Computed values

Calculations on oldhamite (calcium sulfide) with DFT (PBE) (remark: doubtful) yield a calculated VBM–CBM gap of 2.41 eV. In experiments on it, the band gap is 4.41 eV. With PBEsol+SOC, we obtain for tetragonal tungsten disilicide a calculated VBM–CBM gap of 0.00 eV. In the lab, WSi2 (hexagonal, P6222) shows a band gap of 0.4 eV (film, thermal gap from intrinsic region above 800 K, metastable phase, sheet resistivity vs temperature). Calculations on zincblende SiGe with GW (G₀W₀@LDA) yield a calculated VBM–CBM gap of 1.03 eV. As measured, Si0.5Ge0.5 (alloy, amorphous) has an optical gap of 1.43 eV (film, hydrogenated a-Si,Ge:H, about 50 at.% Ge, magnetron sputtered, Tauc plot). With rev-vdW-DF2, we obtain for BaSrHf₂O₆ in P4/mmm a calculated VBM–CBM gap of 3.60 eV.